Calculated properties

1. orthorhombic CdHg3STe3 in Pmm2, +2.25% axial strain in the [100] direction: DFT (r2SCAN) (remark: without LO-TO splitting) highest optical phonon frequency at Γ 229 cm⁻¹
2. YPbPS in P4/mmm, +2.4% biaxial strain in the (001) plane: SevenNet-0 (machine-learned potential) (remark: without LO-TO splitting) highest optical phonon frequency at Γ 207 cm⁻¹
3. Cd2PI in R3m, +0.75% biaxial strain in the (0001) plane: DFT (PBEsol) (remark: without LO-TO splitting) highest optical phonon frequency at Γ 302 cm⁻¹
4. rock-salt TiN in Fm-3m, +3% uniaxial strain along [001]: DFT (PBEsol) (remark: without LO-TO splitting) highest optical phonon frequency at Γ 546 cm⁻¹